Simulation summary

- Al5Cu2Ni3 in P4/mmm, (110) face, 6.2 Å thick layer: PBE mean NN distance 2.486 Å, slab thickness d between the centres of the outermost atoms 4.290 Å, shortest interatomic distance 2.413 Å
- molybdenum phosphide (MoP) in P6_3/mmc: PBE N(E) within ~0.2 eV of E_F 0.445 states/eV per atom, mean Fermi velocity ⟨v_F⟩ 5.806 10⁵ m/s
- SiO2 in I41/amd, neutral O vacancy, 30-atom cell, Si-rich: PBEsol formation energy E_f 2.4 eV
- TiCl3, Pb substituting for Ti in a sheet, 12.5% Pb: PBE height difference Δz between the highest and lowest atoms 2.950 Å, average of the 6 shortest interatomic distances from the doping site 2.833 Å, change in the in-plane area per atom 6.775 %
- Zn2CdMgO4 in Pmm2, indium replacing cadmium, -3% biaxial strain in the (100) plane ({100} in the parent tetragonal cell), 1/4 doping: LDA length of lattice vector a 3.387 Å, b-axis lattice constant 6.398 Å, c lattice constant 4.461 Å, average of the 4 shortest interatomic distances from the doping site 2.061 Å, relative variation of the volume per atom 0.414 %
- GaCaGeH in P3m1, (11-20) face, 6.2 Å thick layer: LAK electron affinity χ 3.7 eV
- tetragonal barium tetrafluorostannate: PBEsol+D3(BJ) calculated direct band gap 3.392 eV
- Pb4SSeTe2 in C2/m: PBEsol (remark: doubtful) electron effective mass m* 0.12 mₑ